First-principles data

r2SCAN+rVV10//rev-vdW-DF2 gives CH<sub>3</sub>N(C)CCHN(CH<sub>2</sub>)CH<sub>2</sub>* → CH<sub>2</sub>N(CH<sub>2</sub>)CHC* + CH<sub>3</sub>NC* over Ni-terminated δ-Ni<sub>2</sub>Si (100) (b < a < c) (remark: not checked against measurements) a ΔE<sub>r</sub> (each adsorbed species calculated separately) of -0.30 eV.
transition-state theory on optB88-vdW//r2SCAN+rVV10 (no better than guessing on published processes) gives the initial uptake of tetrakis(dimethylamido)titanium after the inhibitor (dimethylamino)trimethylsilane (100 Pa; a full layer wherever it stays) on pristine Ru(0001) compared to a-TiO<sub>2</sub> with a surface OH density of 4.1 per nm² (under 10 Pa of precursor) (remark: r2SCAN+rVV10 missed its lab check on sticking probabilities; first steps on ideal surfaces, not a film's selectivity; one patch of a glass that a learned potential made; the limits are for a further step that takes 1 s or no time; this approach missed its lab check on selectivity; uptake on Ru(0001) may be too high; uptake on TiO2 is rough) a lower bound on log10(r<sub>uptake</sub> on Ru(0001) / r<sub>uptake</sub> on TiO<sub>2</sub>) at 150 °C of 13.0, a lower bound on log10(r<sub>uptake</sub> on Ru(0001) / r<sub>uptake</sub> on TiO<sub>2</sub>) at 250 °C of 10.6, a lower bound on log10(r<sub>uptake</sub> on Ru(0001) / r<sub>uptake</sub> on TiO<sub>2</sub>) at 350 °C of 9.0, an upper bound on log10 of the uptake-rate ratio, Ru(0001) to TiO<sub>2</sub>, at 150 °C of 18.6, an upper bound on log10 of the uptake-rate ratio, Ru(0001) to TiO<sub>2</sub>, at 250 °C of 15.2 and an upper bound on log10 of the uptake-rate ratio, Ru(0001) to TiO<sub>2</sub>, at 350 °C of 12.9.